Sc2AuAl3 (R-3m)
functional: r2SCAN
lattice parameter a: 5.368 Å
lattice parameter c: 12.89 Å

Ta2WMn (P4/mmm), (110) surface, 4.4 Å film
functional: TASK
remark: doubtful
electron work function: 4.32 eV

yttrium antimonide (Y₂Sb) (#139)
functional: r2SCAN
lattice parameter a: 4.446 Å
lattice parameter c: 17.03 Å
density: 5.912 g/cm^3
mean nearest-neighbour (NN) spacing: 3.131 Å
minimum distance between any two atoms: 3.124 Å

potassium indium sulfide (KIn₅S₈) (#12), neutral In-site vacancy (site 3 of 3), 28 atoms/cell
functional: HSE03
remark: doubtful: the cell, or its vacuum, may be too small for this result
computed largest energy gap near the Fermi level: 1.368 eV
computed energy of the lowest unoccupied state relative to the highest occupied state: 0.607 eV
maximum site-projected spin moment: 0.295 μB

TiIrZn2 (F-43m), (110) surface, 12.9 Å film
functional: optPBE-vdW
remark: doubtful: it includes the strain energy of another functional's geometry
surface energy σ: 1.51 J/m²

Sr₂CN₂ClBr (#8), Ga dopant on a C site, 12.5% Ga-doped
functional: PBEsol
net spin magnetisation per cell: 1 μB
maximum site-projected spin moment: 0.325 μB

Y₃CBi (#127)
functional: v2-sregTM
density of states within about 0.2 eV of the Fermi energy: 0.647 states/eV per atom

intermetallic NbFeIr₂ (#123), Ta dopant on a Nb site, substituted fraction x = 1/8
functional: PBEsol+DMFT
largest long-lived d-shell local moment in the paramagnetic state: 0.835 μB
max. instantaneous d moment: 1.952 μB

intermetallic Hf₃Rh₄In (#166), neutral antisite Hf on the Rh sublattice (8-fold site), 32-atom cell, μi = μi(pure element)
functional: TM
remark: doubtful: it includes the strain energy of another functional's geometry
defect formation energy: 2.52 eV

calcium magnesium scandium oxide (CaMgSc₄O₈) (#160), Ti dopant on a Sc site (4-fold site), substituted fraction x = 1/16
functional: MS1
net spin magnetisation per cell: 1 μB
maximum site-projected spin moment: 0.838 μB

intermetallic PtAgCu₈Al₂ (#1), Li dopant on an Ag site, substituted fraction x = 1/4
functional: PET-OMAD-S (machine-learned potential)
substitution energy: -0.52 eV

barium titanium oxide (BaTiO₃) (#11), (001) surface plane, 18.9-Å-thick slab
functional: r2SCAN
surface energy σ: 0.40 J/m²

cadmium tin selenide (Cd₅Sn₃Se₈) (#166), neutral antisite Sn on the Cd sublattice (site 2 of 3), 32-atom cell, μi = μi(pure element)
functional: GAM
remark: doubtful: it includes the strain energy of another functional's geometry
defect formation energy: 0.37 eV

TaNbCN (112̄0) (#156), 4.5-Å-thick slab
functional: MACE-MPA-0 (machine-learned potential)
surface energy σ: 2.48 J/m²

ytterbium bromide (YbBr₂) (#60), (001) surface plane, 10.8-Å-thick slab
functional: TM
remark: 4f levels left out
EA: 2.91 eV

intermetallic V₄Cu₃Ni (#42)
functional: N12
remark: doubtful: it includes the strain energy of another functional's geometry
ΔE_mix vs. Pmma VNi and Pmma VCu: 8.731 meV atom⁻¹

intermetallic SrCa₂Cu₂ (#9)
functional: HSE06
density of states within about 0.4 eV of the Fermi energy: 0.540 states/eV per atom

intermetallic MgCdAgCu (#22)
functional: HSE06
computed band gap: 0.00 eV

iridium palladium germanide (IrPdGe₂) (#31), (100) surface plane, 5.4-Å-thick slab
functional: HISS+SOC
remark: doubtful: it includes the strain energy of another functional's geometry
surface energy σ: 1.67 J/m²

intermetallic TaZn₃ (#194)
functional: r2SCAN
density of states within about 0.4 eV of the Fermi energy: 0.330 states/eV per atom

AsOF (#33), neutral F-site vacancy, 24 atoms/cell
functional: GW (G0W0@r²SCAN)
remark: doubtful
computed largest energy gap near the Fermi level: 3.714 eV

intermetallic Pd₈AuSn₆ (#148)
functional: PET-OMat-S (machine-learned potential)
cell volume per atom: 19.9 Å³/atom

intermetallic Sc₄RhPt₂Zn (#166)
functional: PBEsol
cell volume per atom: 17.2 Å³/atom

TaNbWRu (F-43m), (110) surface, 6.7 Å film
functional: HSE06
remark: doubtful: it includes the strain energy of another functional's geometry
surface energy σ: 3.26 J/m²